{"formula": "bixbyite indium sesquioxide", "sg": "Ia-3", "case": "vanadium substitutional on In, charge 0, spin 1, on the In site with 6 O at a mean 2.19 Å, about C2 symmetry, nucleus: In with 6 O at 2.18 to 2.22 Å, 3.8 Å from the atom with the most spin, mean of 2 alike", "xc": "r²SCAN on HSE06 geometries", "quadrupole coupling eQVzz/h of ¹¹⁵In [MHz]": 140, "net spin on the atom (in its Voronoi cell) [electrons]": 0.001}